First-principles data

* AlH3 adsorbed on Al/Ru-terminated RuAl(110): detailed balance with unit sticking on rev-vdW-DF2 (remark: this method missed its lab check on binding energies) base-10 logarithm of the desorption rate constant in s⁻¹ at 200 °C -24.8, base-10 logarithm of the desorption rate constant in s⁻¹ at 300 °C -17.8, base-10 logarithm of the desorption rate constant in s⁻¹ at 400 °C -12.9
* CH3CH2CH2CH3 on η2-CuAl(001) with mixed Al/Cu termination (cell axes ordered b < c < a): detailed balance with unit sticking on optB88-vdW//rev-vdW-DF2 (remark: the same calculation in rev-vdW-DF2 missed its lab check on binding energies) base-10 logarithm of the desorption rate constant in s⁻¹ at 200 °C 10.5, base-10 logarithm of the desorption rate constant in s⁻¹ at 300 °C 11.3, base-10 logarithm of the desorption rate constant in s⁻¹ at 400 °C 11.8